{"compound": "CoPS", "space_group": "Pca21", "method": "r²SCAN", "hole effective mass along a [m0]": 0.59, "mh* along c [m0]": 0.60, "effective mass of holes in the b direction [m0]": 0.64}
{"compound": "Y4N2Te3", "space_group": "Pnna", "method": "r2SCAN+rVV10", "effective mass of holes in the b direction [m0]": 0.19, "mh* along c [m0]": 1.2, "hole effective mass along a [m0]": 3.1}
{"compound": "Tl2Ag2PdO6", "space_group": "C2/m", "method": "r²SCAN", "hole eff. mass (4° from [101]) [m0]": 1.6, "effective mass of holes in the b direction [m0]": 2.2, "m*h (∥ [10−1]) [m0]": 4.5}
{"compound": "Pd2OF2", "space_group": "I41/amd", "method": "r²SCAN", "effective mass of holes in the a–b plane [m0]": 6.3, "mh* along c [m0]": 5.4}
{"compound": "NaGa2VO6", "space_group": "C2/c", "method": "r²SCAN", "m* of holes at 2° from the c-axis [m0]": 11, "m* of holes at 2° from the normal to (100) [m0]": 38}
{"compound": "C2H3N3O5SZn2", "space_group": "Pnma", "method": "r2SCAN+rVV10", "effective mass of holes in the b direction [m0]": 1.2}
{"compound": "ZrPO4", "space_group": "Cm", "method": "r²SCAN", "m* of holes at 8° from the c-axis [m0]": 1.4, "effective mass of holes in the b direction [m0]": 5.9, "m* of holes at 8° from the normal to (100) [m0]": 7.7}
{"compound": "AuAsO4", "space_group": "I-4", "method": "r²SCAN", "effective mass of holes in the a–b plane [m0]": 8.7, "mh* along c [m0]": 4.1}
{"compound": "Ba3Ta6Si4O26", "space_group": "P-62m", "method": "r²SCAN", "effective mass of holes in the a–b plane [m0]": 23, "mh* along c [m0]": 3.3}
{"compound": "RbUO2(NO3)3", "space_group": "R-3c", "method": "r²SCAN", "effective mass of holes in the a–b plane [m0]": 46, "mh* along c [m0]": 21}
{"compound": "KLi2AcAs2", "space_group": "P-3m1", "method": "r2SCAN+rVV10", "effective mass of holes in the a–b plane [m0]": 0.45, "mh* along c [m0]": 2.1}
{"compound": "Ba2Ca2SbAsO", "space_group": "I4mm", "method": "r2SCAN+rVV10", "effective mass of holes in the a–b plane [m0]": 0.21, "mh* along c [m0]": 2.1}